Computed values

Compound & Symmetry & Method & Result \\
\hline
Ag3SbSe3 & P21/c & r2SCAN meta-GGA & mean Bader charge (Ag) 0.30 e; mean Bader charge (Sb) 0.95 e; mean Bader charge (Se) -0.62 e \\
tetragonal Nb$_3$Sr$_2$Ba$_5$O$_{15}$ & I4, no. 79 & r2SCAN meta-GGA & mean Bader charge (Ba) 1.59 e; mean Bader charge (Sr) 1.60 e; mean Bader charge (Nb) 2.79 e; mean Bader charge (O) -1.30 e \\